Simulation summary

Ag4LiF5 (#79) was studied in r²SCAN, where its E above hull equals 20 meV atom⁻¹, its cohesive energy E_c equals 3.29 eV atom⁻¹ and its calculated density equals 6.94 g/cm^3.

CuP3O8 (C2/m) was studied in r²SCAN, where its E above hull equals 77 meV atom⁻¹, its cohesive energy E_c equals 4.97 eV atom⁻¹ and its calculated density equals 3.23 g/cm^3.